First-principles data

an extra Ca atom in amorphous Zr2Al2O7, Fermi level at mid-gap by r2SCAN+rVV10 on r2SCAN geometries (remark: not checked against measurements; a learned potential made the glass) -> thermodynamically stable charge state 2 e
polar Pca2₁ phase of Hf0.75Zr0.25O2 with 3.12 cat.% Si, stress-free, one Hf23Zr8SiO64 SQS, most favourable unconstrained ferroelectric reversal path identified in a cell of 32 f.u. by r2SCAN (remark: not checked against measurements) -> ferroelectric switching barrier 18.8 meV per formula unit
Sn_1 on clean TaC(100) by RPBE (remark: the same calculation in r2SCAN+rVV10 missed its lab check on barriers) -> adatom migration barrier for hopping in the most favorable direction 0.517 eV
outward C diffusion at the (111) surface of ferromagnetic Ni, carbon at 2.1 atoms per nm², moving from its lowest energy minimum at depths of 2.15 to 4.3 Å to its lowest at depths up to 2.15 Å by r2SCAN+rVV10 + harmonic transition-state theory on rescaled rev-vdW-DF2 geometries and vibrations (remark: the same calculation in rev-vdW-DF2 missed its lab check) -> common logarithm of the first-order rate constant (s⁻¹) at 200 °C -8.3, common logarithm of the first-order rate constant (s⁻¹) at 300 °C -4.6, common logarithm of the first-order rate constant (s⁻¹) at 400 °C -2.0
Hf diffusion along the coincidence interface of Cu(111) with N-terminated TiN(111), matched at 4:3 surface cells, rotated by 30°, TiN strained by -2.4% and -2.4% by r2SCAN (remark: this method missed its lab check; an idealized interface) -> energy difference between substitutional Hf and the most stable state of Hf there 0.14 eV, relative stability of the Hf_Cu–V_Cu pair (energy above the most stable Hf state there) 0.00 eV, relative energy of the Hf interstitial or interstitialcy, referenced to the most stable Hf state there 2.83 eV
W in Pm-3n, S migration by the interstitial mechanism by r2SCAN+rVV10 + harmonic transition-state theory on rescaled r2SCAN geometries and vibrations (remark: not checked against measurements; most of the impurity would be trapped at vacancies, so a measured diffusivity would be lower) -> log₁₀ D (D in m²/s) at 100 °C -17.8, log₁₀ D (D in m²/s) at 400 °C -12.6, log₁₀ D (D in m²/s) at 800 °C -10.1, activation energy for diffusion from the Arrhenius slope at 400 °C 0.88 eV, log₁₀[D₀/(m² s⁻¹)] at 400 °C -6.0
Ge dangling bond (backed by three O) with added NH2 near the interface of GeO2 on Ge(001), 3.6 angstroms inside the GeO2 (amorphous) from interface 2 by HSE06 (remark: one site in one model; a nearby site is lower; a lower state of another sort isn't counted; the site was built around H, so may be tight; a lower structure may be missing; not checked against measurements) -> ΔE of passivation with N2 and H2 molecular references at EF = E_midgap(Ge), negative = exothermic -2.08 eV, reaction energy for passivation by NH3 with release of 1/2 H2 (EF at Ge mid-gap, negative = exothermic) -0.97 eV
amorphous In-Ga-Zn oxide (In:Ga:Zn = 3:2:1), O atom (bonded to 4 In at 2.14 to 2.44 Å), defect-free, quenched sample 4 by HSE06 on r2SCAN geometries (remark: such values missed their lab check; a learned potential made the glass) -> ¹⁷O NMR quadrupolar coupling parameter C_Q 3.45 MHz
cubic OsAl in Pm-3m, cubic, vacancy-mediated migration of iron, substitutional on the Os site, paired with V_Os by r2SCAN (remark: this method missed its lab check; an upper bound) -> diffusion activation energy at constant vacancy concentration 2.78 eV
bare low-quartz SiO2(0001) closed by Si-O-Si bridges, band of the rock of CH3 bonded to N (the 2nd highest in wavenumber of 4 such; one mode per cell) at the reacting site after the step SiMe3(NMe2) → SiMe3* + NMe2*, 1.4 nm² per periodic cell by rev-vdW-DF2 (remark: not checked against measurements; the product may have lower forms) -> absolute IR intensity A per cell (E-field perpendicular to the surface) 0.7 km/mol
bare wurtzite ZnO(10-10), ordered monolayer of the carboxylic acid C12H24O3 (R-COOH → RCOO* + H*, R = 11-hydroxyundecyl, H* on a surface anion), 3.98 molecules per nm², 2 per cell by rev-vdW-DF2 -> number of gauche defects in the tails 0 per cell, average number of bonds formed with the substrate 2 per molecule, average O–Zn bond length (molecule–surface) 2.10 angstrom
HCOO adsorbed on CH2CHCH2-precovered Mo(321) with 2.7 CH2CHCH2 per nm², slab cell with a surface area of 1.11 nm² by rev-vdW-DF2 -> d_min(O–Mo), adsorbate O to surface Mo 2.12 angstrom, r(O–C) within the adsorbate 1.27 angstrom, r(C–H) within the adsorbate 1.11 angstrom
single Cd atom on S-deficient freestanding monolayer 1T-SnS2, one S atom removed from the top surface, at the top of the penetration barrier by r2SCAN+rVV10 -> h above the central plane of the sheet -2.47 angstrom, atoms-in-molecules (AIM) charge on Cd 0.86 e, Hirshfeld atomic spin moment, Cd 0.00 Bohr magnetons, net spin moment 0.0 Bohr magnetons, shortest Cd-S distance 2.36 angstrom, ΔE_def(sheet) 3.48 eV
Si-terminated Mo3Si(110) with 5.9 I per nm² preadsorbed plus a further adsorbed I atom, slab cell with a surface area of 1.35 nm² by rev-vdW-DF2 (remark: this method missed its lab check on clean surfaces) -> surface binding energy of the adsorbate, Eb (negative if bound) -1.31 eV, change in E_ads with respect to the pristine surface (positive = less strongly bound) 1.25 eV
atomic H adsorbed on Al/Ni-terminated NiAl(110) precovered with 3.0 Me-amd per nm², 1.64 nm² cell, Me-amd: N,N'-dimethylacetamidinate by RPBE//rev-vdW-DF2 (remark: the same calculation in rev-vdW-DF2 missed its lab check on clean surfaces; the clean surface's cell may differ in width) -> change in E_ads with respect to the pristine surface (positive = less strongly bound) -0.06 eV
amorphous mixed oxide of indium, gallium and zinc in the atomic proportions 1:1:2, O atom (bonded to 1 Ga and 2 Zn; 2.95 Å from the defect) at an O vacancy with one H 3.1 Å away (charge -1; as H on metal; the missing O was bonded to 2 Ga and 1 Zn; the metals nearest to the vacant site are In at 1.8 Å, Zn at 2.1 Å, Ga at 2.7 Å, In at 3.0 Å and Ga at 3.1 Å) by LAK on r2SCAN geometries (remark: such values missed their lab check; a learned potential made the glass; it may ionize in a larger cell; metals trap two of the electrons, and in HSE06 such forms are almost never as stable as charge +1) -> ¹⁷O NMR quadrupolar coupling parameter C_Q 5.49 MHz
amorphous InZnO_x (In/Zn = 2/1), O atom (bonded to 2 In and 2 Zn; 3.06 Å from the defect) at an O vacancy holding one H (charge +1; as H on metal; the missing O was bonded to 3 In; nearest metals In at 2.0 Å, In at 2.3 Å, In at 3.4 Å, In at 3.6 Å and In at 3.8 Å) by LAK on r2SCAN geometries (remark: such values missed their lab check; a learned potential made the glass) -> ¹⁷O NMR quadrupolar coupling parameter C_Q 3.62 MHz
amorphous InZnO_x (In/Zn = 5/1), O atom (neighbours Zn at 1.88 Å (which has 4 O), In at 2.02 Å (5 O), In at 2.08 Å (6 O); 3.49 Å from the defect) at an O vacancy (charge +2; the missing O was bonded to 4 In; nearest metals In at 2.3 Å, In at 2.7 Å, In at 2.7 Å, In at 2.9 Å and In at 3.5 Å) by r2SCAN with a full core hole (remark: such values missed their lab check; a learned potential made the glass; includes a lasting rearrangement of the glass) -> O K-edge XAS onset shift vs. the same atom in the defect-free structure -0.11 eV, O K-edge XANES centroid shift (same atom, with defect minus without) 0.06 eV
bare tetragonal SrTiO3(001), SrO-ended, ordered monolayer of the sulfonic acid C12H26O3S (R-SO3H → RSO3* + H*, R = dodecyl, H* on a surface anion), 3.3 molecules per nm², 1 per cell by optB88-vdW on rev-vdW-DF2 geometries (remark: this kind of calculation missed its lab check; such changes were mostly too negative) -> work function change upon coating (vacuum level shift, no band bending) 1.19 eV
NiCl2* → NiCl* + Cl* on the Ni-terminated (100) surface of δ-Ni2Si (b < a < c setting) with 3.8 N(CH3)2/nm² preadsorbed, slab cell with a surface area of 1.05 nm² by harmonic transition-state theory on RPBE//rev-vdW-DF2 (remark: the surface itself rearranges; the layer rearranges into a higher form than its reference, and a lower one may exist) -> log₁₀ of the forward rate constant kf (s⁻¹) at 200 °C 12.6, log₁₀ of the forward rate constant kf (s⁻¹) at 300 °C 12.7, log₁₀ of the forward rate constant kf (s⁻¹) at 400 °C 12.7, common logarithm of the reaction probability per surface collision from the gas phase at 300 °C, layer blocking not included 0.0
near-interface Si dangling bond (3 × O back bonds) with CH3 added, SiO2 on polar 4H-SiC faces, 4.6 Å from interface 1 on the amorphous SiO2 side, Si-face (0001) 4H-SiC/SiO2 interface by HSE06 (remark: one site in one model; the site was built around H, so may be tight; a lower structure may be missing; not checked against measurements) -> EB vs. free CH3 radical, positive if bound, constant charge 0 3.91 eV, binding energy (positive if bound) relative to a free CH3 radical (Fermi level at the VBM of 4H-SiC) 1.85 eV, binding energy (positive if bound) relative to a free CH3 radical (Fermi level at mid-gap of 4H-SiC) 3.41 eV, binding energy (positive if bound) relative to a free CH3 radical (Fermi level at the CBM of 4H-SiC) 3.88 eV
rhombohedral barium metatitanate, substitutional potassium on the titanium site by DD-RSH-CAM -> (-1/-3) charge transition level above the VBM 2.02 eV, (-1/-3) charge transition level below the CBM 3.17 eV
ordered Hf0.5Zr0.5O2 in Pc, monoclinic, substitutional carbon on the oxygen site, O site, 1 Hf + 2 Zr neighbours at a mean 2.11 Å, net moment 1 μB at charge +1 and 0 μB at charge 0, metastable form at charge +1 by r2SCAN (remark: one charge is never the lowest (negative U); the host also self-traps holes; such barriers missed their lab check, and real ones can be far lower) -> height of the crossing point above the initial-state minimum in the configuration coordinate diagram, hole capture at q = 0 0.35 eV, Marcus hole-capture barrier, q = 0 0.37 eV
CO adsorbed on β-Si3N4(0001) with 6.0 Si-H and 6.0 NH per nm², coverage 0.67 per nm², intact by r2SCAN+rVV10 -> shortest nonbonded C···H distance between adsorbate C and surface H 2.74 angstrom, largest C-O bond length change upon adsorption 0.001 angstrom